Simulation summary

an isolated pair of neutral Fe and Br atoms, lowest electronic state found, spin-unrestricted; scalar-relativistic MP2 (remark: unlike r2SCAN's); number of spin-up minus spin-down electrons with the atoms 0.4 Å apart 1; number of spin-up minus spin-down electrons with the atoms 1 Å apart 1; number of spin-up minus spin-down electrons with the atoms 1.2 Å apart 1
xenon–lanthanum neutral-atom pair in isolation, lowest state identified, spin-unrestricted SCF; scalar-relativistic ωB97M-V (remark: unlike r2SCAN's); number of spin-up minus spin-down electrons with the atoms 0.9 Å apart 1; number of spin-up minus spin-down electrons with the atoms 1.4 Å apart 1; number of spin-up minus spin-down electrons with the atoms 1.5 Å apart 3; number of spin-up minus spin-down electrons with the atoms 3 Å apart 1; number of spin-up minus spin-down electrons with the atoms 3.25 Å apart 1; number of spin-up minus spin-down electrons with the atoms 3.5 Å apart 1
indium–lead neutral-atom pair in isolation, lowest state identified, spin-unrestricted SCF; scalar-relativistic r²SCAN; number of spin-up minus spin-down electrons with the atoms 2.6 Å apart 3
an isolated pair of neutral B and Sc atoms, lowest electronic state found, spin-unrestricted; scalar-relativistic MP2 (remark: unlike r2SCAN's); number of spin-up minus spin-down electrons with the atoms 0.2 Å apart 0.00